First-principles data

Q: What does vdW-DF-cx give for C15 HfW2?
A: The electronic DOS in a window of about ±0.2 eV centered on the Fermi energy is 0.444 states/eV per atom.

Q: What does rev-vdW-DF2 give for CoNbSe4 (#187) (-1.5% biaxial strain in the (0001) plane)?
A: The V/N is 19.2 Å3/atom.

Q: What does r2SCAN give for STO (#38) (+0.8% uniaxial strain along [100])?
A: The lowest optical phonon frequency at Γ (imaginary shown as negative) is -121.7 cm-1, the ε∞ (isotropic average) is 5.559 and the n_avg (long-wavelength limit, mean over directions) is 2.358.
When unstrained SrTiO3 (cubic, Pm-3m) is measured, the refractive index is 2.41 (mean index). When unstrained SrTiO3 (perovskite, Pm-3m) is measured, the electronic permittivity is 5.2.

Q: What does PET-OMat-S+D3(BJ) (machine-learned potential) give for Sc4YAl2N7 (R3m) (remark: without LO-TO splitting)?
A: The highest phonon wavenumber at q = 0 (without LO–TO splitting) is 683 cm-1.

Q: What does SevenNet-0 (machine-learned potential) give for ErHf2Zr (#25)?
A: The modulus of rigidity (Hill average) is 9.06 GPa, the Hill-averaged Young's modulus is 26.25 GPa, the Poisson's ratio from the Hill-averaged bulk and shear moduli is 0.448, the isotropic aggregate VP is 3.036 km/s, the transverse elastic wave velocity in the polycrystal is 0.928 km/s and the θD from the mean sound velocity is 108.7 K.

Q: What does LDA give for PbSnSTe (#25)?
A: The lowest optical phonon frequency at Γ (imaginary shown as negative) is -33.18 cm-1.

Task: estimate the PBE result for Mg2Pb2As3P (#160) (remark: doubtful: it includes the strain energy of another functional's geometry).
Answer: E_f -0.12 eV/atom

Q: What does PBEsol give for Zr3Ta5C8 (#166) (+0.8% uniaxial strain along [0001])?
A: The electronic DOS in a window of about ±0.4 eV centered on the Fermi energy is 0.284 states/eV per atom, the E_strain is 0.982 meV per atom and the uniaxial stress (+ tensile, − compressive) is 3.555 GPa.